Q: What does EAM (force field) give for beta1-Cu3Al (Fm-3m, #225) (-1.5% uniaxial strain parallel to [111]) (remark: without LO-TO splitting)?
A: The highest phonon wavenumber at q = 0 (without LO–TO splitting) is 432 cm-1.

Q: What does DFT (PBEsol) give for B3PSb2 (P3m1, #156)?
A: The enthalpy of formation is 0.2 eV/atom.

Q: What does r2SCAN+D3(BJ) give for YPSe4 (P-1, #2)?
A: The enthalpy of formation is -1.0 eV/atom.

Q: What does vdW-DF2 give for ordered In0.8Al0.2Sb (I-4m2, #119) (+2.25% shear deformation between [110] and [001]) (remark: without LO-TO splitting)?
A: The highest phonon wavenumber at q = 0 (without LO–TO splitting) is 269 cm-1.